C10H24Mn2O14 (space group P-1) / r2SCAN+rVV10 / 3d-projected electron count per Mn site in the occupied bands: 5.2 / Mn 3d-band center vs. VBM (occupied states): -1.56 eV / 1s-projected electron count per H site in the occupied bands: 0.5 / H 1s-band center vs. VBM (occupied states): -6.95 eV / 2p-projected electron count per C site in the occupied bands: 2.5 / C 2p-band center vs. VBM (occupied states): -6.21 eV
Au2Y6C (space group #14) / r²SCAN / 4d-projected electron count per Y site in the occupied bands: 2.0 / occupied Y 4d band centre relative to E_F: -1.65 eV / 5d-projected electron count per Au site in the occupied bands: 9.5 / occupied Au 5d band centre relative to E_F: -4.97 eV / 2p-projected electron count per C site in the occupied bands: 3.4 / occupied C 2p band centre relative to E_F: -2.28 eV
CoMg3O4 (space group #65) / r2SCAN+U / 3d-projected electron count per Co site in the occupied bands: 7.2 / Co 3d-band center vs. VBM (occupied states): -2.48 eV / 2p-projected electron count per O site in the occupied bands: 5.5 / O 2p-band center vs. VBM (occupied states): -2.90 eV
K3LuCl6 (space group R-3) / r2SCAN+rVV10 / 3p-projected electron count per K site in the occupied bands: 6.0 / K 3p-band center vs. VBM (occupied states): -11.03 eV / 5d-projected electron count per Lu site in the occupied bands: 1.8 / 4f-projected electron count per Lu site in the occupied bands: 14 / Lu 4f-band center vs. VBM (occupied states): -2.25 eV / 3p-projected electron count per Cl site in the occupied bands: 5.6
KTaAs2O8 (space group #12) / r²SCAN / 4p-projected electron count per As site in the occupied bands: 1.2 / As 4p-band center vs. VBM (occupied states): -4.63 eV / 2p-projected electron count per O site in the occupied bands: 4.9 / O 2p-band center vs. VBM (occupied states): -2.42 eV
Al3Ga2PtSc3 (space group #189) / r²SCAN / 4p-projected electron count per Ga site in the occupied bands: 2.7 / occupied Ga 4p band centre relative to E_F: -2.66 eV / 3p-projected electron count per Al site in the occupied bands: 2.3 / occupied Al 3p band centre relative to E_F: -3.69 eV
TiBeKS3 (space group #63) / r²SCAN / 3p-projected electron count per K site in the occupied bands: 6.0 / occupied K 3p band centre relative to E_F: -14.86 eV / 3d-projected electron count per Ti site in the occupied bands: 2.6 / occupied Ti 3d band centre relative to E_F: -2.94 eV / 3p-projected electron count per S site in the occupied bands: 4.8 / occupied S 3p band centre relative to E_F: -3.93 eV
inverse Heusler AlNiFe2 / r²SCAN / 3d-projected electron count per Fe site in the occupied bands: 6.8 / occupied Fe 3d band centre relative to E_F: -2.37 eV / 3d-projected electron count per Ni site in the occupied bands: 8.8 / occupied Ni 3d band centre relative to E_F: -2.49 eV / 3p-projected electron count per Al site in the occupied bands: 2.7 / occupied Al 3p band centre relative to E_F: -3.76 eV
La2Ni2Al (space group Cmmm) / r²SCAN / 3p-projected electron count per Al site in the occupied bands: 2.0 / occupied Al 3p band centre relative to E_F: -1.74 eV
Zn2Rh2La3Si4 (space group #71) / r²SCAN / 5d-projected electron count per La site in the occupied bands: 2.4 / occupied La 5d band centre relative to E_F: -2.27 eV / 4f-projected electron count per La site in the occupied bands: 0.2 / occupied La 4f band centre relative to E_F: -1.96 eV / 4d-projected electron count per Rh site in the occupied bands: 8.3 / occupied Rh 4d band centre relative to E_F: -3.23 eV
FeAs4 (space group #15) / r²SCAN / 3d-projected electron count per Fe site in the occupied bands: 7.0 / Fe 3d-band center vs. VBM (occupied states): -1.34 eV / 4s-projected electron count per As site in the occupied bands: 1.7 / As 4s-band center vs. VBM (occupied states): -11.17 eV / 4p-projected electron count per As site in the occupied bands: 3.3 / As 4p-band center vs. VBM (occupied states): -3.83 eV
Pb3Po2Br2 (space group #12) / r2SCAN+rVV10 / 6s-projected electron count per Pb site in the occupied bands: 2.0 / Pb 6s-band center vs. VBM (occupied states): -7.87 eV / 6p-projected electron count per Pb site in the occupied bands: 1.7 / 6p-projected electron count per Po site in the occupied bands: 4.3 / Po 6p-band center vs. VBM (occupied states): -1.83 eV / 4p-projected electron count per Br site in the occupied bands: 5.4
CaTlNaCl4 (space group #74) / r2SCAN+rVV10 / 6s-projected electron count per Tl site in the occupied bands: 2.0 / Tl 6s-band center vs. VBM (occupied states): -2.88 eV / 6p-projected electron count per Tl site in the occupied bands: 0.7 / 3p-projected electron count per Cl site in the occupied bands: 5.7 / Cl 3p-band center vs. VBM (occupied states): -1.98 eV
Al6Mn6Ti (space group #44) / r²SCAN / 3d-projected electron count per Ti site in the occupied bands: 2.9 / occupied Ti 3d band centre relative to E_F: -1.55 eV / 3d-projected electron count per Mn site in the occupied bands: 5.8 / occupied Mn 3d band centre relative to E_F: -2.74 eV / 3p-projected electron count per Al site in the occupied bands: 2.4 / occupied Al 3p band centre relative to E_F: -3.40 eV
InRu2Sc8 (space group #44) / r²SCAN / 3d-projected electron count per Sc site in the occupied bands: 1.8 / occupied Sc 3d band centre relative to E_F: -1.45 eV / 4d-projected electron count per Ru site in the occupied bands: 7.5 / occupied Ru 4d band centre relative to E_F: -2.12 eV / 5s-projected electron count per In site in the occupied bands: 1.3 / occupied In 5s band centre relative to E_F: -6.22 eV
Rh9FeW2 (space group #123) / r²SCAN / 5d-projected electron count per W site in the occupied bands: 4.7 / occupied W 5d band centre relative to E_F: -3.68 eV / 3d-projected electron count per Fe site in the occupied bands: 6.4 / occupied Fe 3d band centre relative to E_F: -3.82 eV / 4d-projected electron count per Rh site in the occupied bands: 8.2 / occupied Rh 4d band centre relative to E_F: -3.19 eV
PaMnBeO5 (space group #15) / r2SCAN+U / 2p-projected electron count per O site in the occupied bands: 4.8 / O 2p-band center vs. VBM (occupied states): -2.51 eV
TiMgAc2S6 (space group #12) / r²SCAN / 6d-projected electron count per Ac site in the occupied bands: 1.7 / 5f-projected electron count per Ac site in the occupied bands: 0.5 / Ac 5f-band center vs. VBM (occupied states): -3.39 eV / 3d-projected electron count per Ti site in the occupied bands: 2.5 / 3p-projected electron count per S site in the occupied bands: 4.8 / S 3p-band center vs. VBM (occupied states): -2.31 eV
Ir6Ba4O19 (space group #197) / r²SCAN / 5p-projected electron count per Ba site in the occupied bands: 5.9 / occupied Ba 5p band centre relative to E_F: -11.34 eV / 5d-projected electron count per Ir site in the occupied bands: 6.4 / occupied Ir 5d band centre relative to E_F: -4.37 eV / 2p-projected electron count per O site in the occupied bands: 4.9 / occupied O 2p band centre relative to E_F: -3.98 eV
SrPdCuGa2 (space group P4/nmm) / r²SCAN / 4d-projected electron count per Pd site in the occupied bands: 9.3 / occupied Pd 4d band centre relative to E_F: -3.42 eV / 3d-projected electron count per Cu site in the occupied bands: 9.7 / occupied Cu 3d band centre relative to E_F: -3.23 eV / 4s-projected electron count per Ga site in the occupied bands: 1.4 / occupied Ga 4s band centre relative to E_F: -6.23 eV
BaGaAl3 (space group I4mm) / r²SCAN / 3p-projected electron count per Al site in the occupied bands: 2.3 / occupied Al 3p band centre relative to E_F: -3.21 eV
La4AgSiN (space group Cmcm) / r²SCAN / 3p-projected electron count per Si site in the occupied bands: 3.1 / occupied Si 3p band centre relative to E_F: -1.57 eV / 2p-projected electron count per N site in the occupied bands: 3.9 / occupied N 2p band centre relative to E_F: -3.00 eV
ScRb2Si4O10F (space group #87) / r²SCAN / 2p-projected electron count per O site in the occupied bands: 5.2 / O 2p-band center vs. VBM (occupied states): -2.69 eV / 2p-projected electron count per F site in the occupied bands: 5.6 / F 2p-band center vs. VBM (occupied states): -3.14 eV
SnAu5Y6 (space group #65) / r²SCAN / 4d-projected electron count per Y site in the occupied bands: 2.1 / occupied Y 4d band centre relative to E_F: -2.66 eV / 5d-projected electron count per Au site in the occupied bands: 9.6 / occupied Au 5d band centre relative to E_F: -5.04 eV / 5s-projected electron count per Sn site in the occupied bands: 1.4 / occupied Sn 5s band centre relative to E_F: -7.84 eV
AgAu6Zn6 (space group P6/mmm) / r²SCAN / 4d-projected electron count per Ag site in the occupied bands: 9.9 / occupied Ag 4d band centre relative to E_F: -4.39 eV / 5d-projected electron count per Au site in the occupied bands: 9.8 / occupied Au 5d band centre relative to E_F: -4.76 eV / 3d-projected electron count per Zn site in the occupied bands: 10 / occupied Zn 3d band centre relative to E_F: -7.89 eV
GaIn3Au2 (space group #115) / r²SCAN / 4s-projected electron count per Ga site in the occupied bands: 1.3 / occupied Ga 4s band centre relative to E_F: -5.85 eV / 4p-projected electron count per Ga site in the occupied bands: 2.0 / occupied Ga 4p band centre relative to E_F: -3.46 eV
Bi4Pt3PdBa2 (space group #115) / r2SCAN+rVV10 / 5p-projected electron count per Ba site in the occupied bands: 6.0 / occupied Ba 5p band centre relative to E_F: -13.68 eV / 4d-projected electron count per Pd site in the occupied bands: 9.5 / occupied Pd 4d band centre relative to E_F: -2.77 eV / 5d-projected electron count per Pt site in the occupied bands: 9.2 / occupied Pt 5d band centre relative to E_F: -3.13 eV
monoclinic technetium dioxide / r²SCAN / 4d-projected electron count per Tc site in the occupied bands: 4.8 / Tc 4d-band center vs. VBM (occupied states): -4.19 eV / 2p-projected electron count per O site in the occupied bands: 4.9 / O 2p-band center vs. VBM (occupied states): -5.20 eV
K4InI5 (space group R-3m) / r2SCAN+rVV10 / 3p-projected electron count per K site in the occupied bands: 6.0 / K 3p-band center vs. VBM (occupied states): -13.26 eV / 5s-projected electron count per In site in the occupied bands: 2.0 / In 5s-band center vs. VBM (occupied states): -2.44 eV / 5p-projected electron count per In site in the occupied bands: 0.9 / 5p-projected electron count per I site in the occupied bands: 5.6
K3Ce2YS6 (space group C2/m) / r2SCAN+rVV10 / 3p-projected electron count per S site in the occupied bands: 4.9 / S 3p-band center vs. VBM (occupied states): -3.17 eV
NbNaKOF5 (space group #33) / r²SCAN / 2p-projected electron count per F site in the occupied bands: 5.6 / F 2p-band center vs. VBM (occupied states): -2.09 eV
Mn2Gd3C6 (space group #176) / r²SCAN / 5d-projected electron count per Gd site in the occupied bands: 2.0 / occupied Gd 5d band centre relative to E_F: -3.79 eV / 4f-projected electron count per Gd site in the occupied bands: 7.1 / occupied Gd 4f band centre relative to E_F: -5.31 eV / 3d-projected electron count per Mn site in the occupied bands: 5.7 / occupied Mn 3d band centre relative to E_F: -2.72 eV